First-principles data

With PBEsol, we obtain for the (110) surface of Fe2NiAs (space group I-4) (12.9 Å film) a mean NN distance of 2.304 Å, a film thickness measured between the outermost atomic centers of 11.14 Å and a closest atom–atom distance of 2.244 Å.